First-principles data

[vdW-DF2] HfCu3S4 (P-43m, #215), in the unit cell of HfAg3S4 (remark: without LO-TO splitting): highest optical phonon frequency at Γ = 359 1/cm
[rVV10] Nb3MoS8 (R3m, #160) (remark: without LO-TO splitting): highest optical phonon frequency at Γ = 374 1/cm